When H_i in a-In-Mg-O (In:Mg = 5:1) (mean over O sites bonded to 2 In + 1 Mg) is calculated with DFT (r2SCAN) (remark: a learned potential made the glass; not checked against measurements), the relative energy with respect to the average oxygen site, charge +1 is -0.46 eV.
We ran DFT (r2SCAN) on H in an interstitial position in amorphous In-Ga-Sn-Zn oxide (In:Ga:Sn:Zn = 2:1:1:2) (mean over O sites bonded to 1 In + 1 Ga + 1 Sn + 1 Zn) (remark: a learned potential made the glass; not checked against measurements) and found that its relative energy with respect to the average oxygen site, charge +1 is 0.18 eV.